compound & system & functional & remark & result \\
\hline
an isolated pair of neutral Ga and In atoms & lowest electronic state found, relative to the separate atoms & scalar-relativistic r²SCAN & not checked against measurements & interaction potential at an internuclear distance of 0.7 Å 707.2 eV; interaction potential at an internuclear distance of 0.8 Å 436.5 eV; interaction potential at an internuclear distance of 0.9 Å 275.9 eV; interaction potential at an internuclear distance of 1 Å 172.1 eV; interaction potential at an internuclear distance of 1.1 Å 107.1 eV; interaction potential at an internuclear distance of 1.2 Å 67.25 eV \\
HF-covered AlN(10-10) (6.5 HF/nm², initially bare) & 0.93 nm² cell & r²SCAN+rVV10 & - & mean Bader charge before modification of surface Al bonded to 1 F of the added atoms 2.43 e; mean Bader charge of surface Al bonded to 1 added F, after modification 2.53 e; initial mean bond distance to back-bonded N neighbours, intact bonds, for surface Al that takes up 1 added F 1.810 Å; mean d(Al–N) of intact back bonds, post-modification, surface Al with 1 added F 1.889 Å \\
alpha-aluminum fluoride & Sb replacing Al, with the pure elements as reservoirs & HSE06 & not checked against measurements & formation energy (charge -3, Fermi level at VBM) 36.46 eV \\
wurtzite-type GaN doped with beryllium on 2.08% of the cation sites and oxygen on 2.08% of the anion sites & stress-free, one quasi-random Ga47BeN47O cell & r²SCAN+rVV10 & - & average Born dynamical charge of Ga transverse to the c axis 2.63 e; mean Z*_∥(Ga), parallel to c 2.76 e; average Born dynamical charge of Be transverse to the c axis 1.80 e; mean Z*_∥(Be), parallel to c 2.03 e; average Born dynamical charge of N transverse to the c axis -2.62 e; mean Z*_∥(N), parallel to c -2.75 e \\